Na$_{2}$CdSiS$_{4}$ (I-42m) by PET-MAD-S 1.6 (machine-learned potential) => bulk modulus 42 GPa
Ti$_{3}$ZrBi$_{2}$P$_{2}$ (P-6m2), P3m1 atomic arrangement with 23% mixed pairs by r2SCAN-L (remark: doubtful: a label or description may not fit the structure that was computed) => density of states within about 0.4 eV of the Fermi level 0.529 states/eV per atom
Mg$_{6}$Pd$_{2}$AlGa (Pmm2), uniaxial strain ε = -0.5% along [010] by vdW-DF-cx => density of states within about 0.2 eV of the Fermi level 0.370 states/eV per atom
K2Ag2TiS4 (P2), C222 order with 50% unlike pairs by HSE06 hybrid DFT (remark: doubtful: it includes the strain energy of another functional's geometry) => energy relative to the C222 order with 100% unlike pairs 47.29 meV/atom
Al4PAsSb2 (Cm), +1.5% uniaxial strain along [001] by mBJ (remark: doubtful) => hole mass (harmonic mean over directions) 0.289 m_e
K$_{4}$HClBr$_{2}$ (P2/m) by PET-OMAD-S (machine-learned potential) => lowest optical phonon at the zone centre (negative if imaginary) 42.34 cm⁻¹
MnCo$_{2}$Ge (Fm-3m), -1.5% (001) biaxial strain by DFT-LDA => volume 10.8 Å³ per atom
Co$_{2}$Si (P-62m) by optB86b-vdW+SOC => density of states within about 0.2 eV of the Fermi level 1.360 states/eV per atom, largest spin moment on one atom 0.764 μB, largest orbital moment on one atom, in size 0.047 μB
Ag$_{2}$TlNbO$_{4}$ (I-42m), cell parameters taken from Na$_{2}$TlNbO$_{4}$ by HSE06 hybrid DFT => mean distance to the nearest neighbour 2.094 Å, mean distance from the Ag site to its 4 nearest neighbours 2.335 Å
NaMgSb (P4/nmm), uniaxial strain ε = +1% along [110] by DFT (PBEsol) => mean electron effective mass 0.39 electron masses
Cd3Al2S5Se (R3), on the lattice of Zn3Al2S5Se by r2SCANh => computed band gap 3.21 eV
MnPdSeS$_{3}$ (Cm), uniaxial strain ε = +0.8% along [010] by rev-vdW-DF2 => largest spin moment on one atom 2.657 μB, energy relative to the unstrained cell 0.368 meV/atom, uniaxial stress, positive in tension 0.900 GPa
MgZrO$_{3}$ (P4mm) by rev-vdW-DF2 (remark: doubtful) => hole mass (harmonic mean over directions) 1.574 m_e
MgTeMoO$_{6}$ (P2$_{1}$2$_{1}$2), +3% (001) biaxial strain by rev-vdW-DF2 (remark: doubtful: two programs disagree under rev-vdW-DF2) => energy relative to the unstrained cell 13.78 meV/atom
GdNbO4 (C2/c), +3% biaxial strain in the (001) plane, other dimensions held by PBEsol+U+SOC => net magnetic moment 1.16 μB per atom
SnSe (I4/m) by r2SCAN meta-GGA => mean electron effective mass 0.48 electron masses
BiSbSeTe$_{2}$ (C2) by r2SCAN+D3(BJ) => mean electron effective mass 0.25 electron masses
C$_{4}$H$_{4}$Br$_{2}$ (P-1) by r2SCAN+D3(BJ) => mean electron effective mass 1.32 electron masses
Ti$_{4}$FeCo$_{3}$ (P4/mmm) by r2SCAN meta-GGA => net magnetic moment 0.34 μB per atom
Ti2PtCuAl2 (P-6m2), -1.6% uniaxial strain along [1-100] by r2SCAN meta-GGA => volume 14.9 Å³ per atom
In$_{4}$GeP$_{2}$Te (I-42m) by B1WC => computed smallest direct gap 0.559 eV
CaNiSi$_{2}$ (P6$_{3}$/mmc) by HSE06 hybrid DFT => density of states within about 0.2 eV of the Fermi level 0.246 states/eV per atom, shear modulus (Hill average) 48.48 GPa, Young's modulus (Hill average) 122.7 GPa, energy relative to the Cmcm structure 3.76 meV/atom, Poisson's ratio (Hill average) 0.265, longitudinal speed of sound in a polycrystal 6.396 km/s
Co$_{2}$AgPd (P2$_{1}$/m) by PET-OMat-S (machine-learned potential) => lowest optical phonon at the zone centre (negative if imaginary) 62.19 cm⁻¹
AgCu$_{2}$I$_{4}$ (P-42m), ε$_{biax}$ = +2% in the (110) plane, all other strains zero by HSE06 hybrid DFT => density of states within about 0.2 eV of the Fermi level 0.617 states/eV per atom